DFT results

compound & symmetry & theory & remark & net magnetization [μB per atom] & experimental value \\
\hline
La1 Pd1 Si3 & I4mm & r²SCAN & - & 0.0 & - \\
Sr7PbAl16Si16O64 & P-3 & r²SCAN & - & 0.0 & - \\
Cu1 Hf1 K1 S3 & Cmcm & r²SCAN & - & 0.0 & - \\
Ag3BiSe4 & C2/m & r2SCANh & - & 0.0 & - \\
cubic CsMnF$_{3}$ & Pm-3m & r2SCAN+U & - & 0.0 & - \\
Ge17 In1 N18 Zr36 & P-6m2 & r²SCAN & - & 0.0 & - \\
Ge1 Mg1 Na2 Te4 & I-42m & r²SCAN & - & 0.0 & - \\
Al4 Cu1 Gd1 & Cmcm & r²SCAN & - & 0.0 & - \\
O8 Sb2 Zn3 & C2/c & r²SCAN & - & 0.0 & - \\
Hf1 Ni6 Si4 & R-3m & GGA-PBEsol & - & 0.0 & - \\
Bi2 Ca1 O9 Ta2 & Cmc2$_{1}$ & r²SCAN & - & 0.0 & - \\
Al3 B6 Co20 & Fm-3m & GGA-PBEsol & - & 0.6 & saturation moment per atom 0.462 μB (tau (Cr23C6 type), per Co atom, extrapolated to 0 K and infinite field) \\
Cl1 I1 Sn1 & Pnma & r2SCAN+rVV10 & - & 0.0 & - \\
Ag1 Nd2 Rb1 S4 & Cmcm & r2SCAN+rVV10 & 4f moments left out & 0.0 & - \\
manganocolumbite (MnNb$_{2}$O$_{6}$) & - & r2SCAN+U & - & 0.0 & - \\
Al2 Co2 Si1 & P-3m1 & r²SCAN & - & 0.0 & - \\
AlRuO4 & P21/c & r²SCAN & - & 0.0 & - \\
Ag1 Al1 Zn2 & Pmm2 & r²SCAN & - & 0.0 & - \\
Al4 C4 Hf1 & P-3m1 & r²SCAN & - & 0.0 & - \\
SrBi2O4 & C2/m & HSE06+D3 & - & 0.0 & - \\
Pb2CdTeO6 & C2/c & HSE & - & 0.0 & - \\
Nb2 Pd1 Te6 & C2/m & vdW-DF-cx & - & 0.0 & - \\
Sb2OS2 & P4/nmm & HSE06+D3 & - & 0.0 & - \\
SrEu2Zn & P4/mmm & r2SCAN+rVV10 & - & 0.0 & - \\
Ac1 Bi1 Se1 & I4/mmm & r2SCAN+rVV10 & - & 0.0 & - \\
Ca15ZnAl24O52 & R3m & r²SCAN & - & 0.0 & - \\
Ho4 Os1 Te1 & P2$_{1}$/m & r2SCAN+rVV10 & 4f moments left out & 0.0 & - \\
O5 Te1 Zn2 & C2/c & r2SCAN+rVV10 & - & 0.0 & - \\
C2 Ca1 O6 Sr1 & Pmc2$_{1}$ & r²SCAN & - & 0.0 & - \\
TiNbB4 & P6/mmm & r²SCAN & - & 0.0 & - \\
Ba6 Mg7 & R-3m & r²SCAN & - & 0.0 & - \\
zinc-blende BP & F-43m & r2SCAN+rVV10 & - & 0.0 & - \\